First-principles data

* α-cristobalite SiO2 (101) slab, NH2 coverage 4.9 nm⁻², etch step (*O)3Si(NH2) + HCl(g) → (*O)2SiCl(NH2) + *OH (HCl breaking the Si-O back bond), 1.63 nm² surface cell: r2SCAN+rVV10 (remark: the surface is metastable, as it has a lower form; so low a frequency is only rough) lower bound on the transition state's imaginary frequency 65 cm-1